DFT results

crystal & space group & functional & calculated band gap [eV] \\
\hline
AuBiS & P1 & optB88-vdW & 0.00 \\